## AgHg2AlTe4 (silver mercury aluminum telluride) [I-42m]
PET-MAD-S 1.6+D3(BJ) (machine-learned potential) results
bulk modulus B_0: 45 GPa

## Fe2Pd3Ni intermetallic [C2/m]
PET-OMat-S (machine-learned potential) results
bulk modulus B_0: 87 GPa

## ZrTeSe4 [C2/m]
rVV10 results
bulk modulus B_0: 33 GPa

## MgCd3SeSTe2 [Cm]
GGA-PBEsol results
bulk modulus B_0: 46 GPa

## AgSnBi intermetallic [I4mm]
PET-OMAD-S (machine-learned potential) results
bulk modulus B_0: 61 GPa

## Ag2TeI6 [P-31m]
rVV10 results
bulk modulus B_0: 19 GPa

## YSc3Rh4Te4 (yttrium scandium rhodium telluride) [P-43m]
GGA-PBEsol results
bulk modulus B_0: 120 GPa

## Zr2Ni3CuGa2 intermetallic [P3m1]
GGA-PBEsol results
bulk modulus B_0: 161 GPa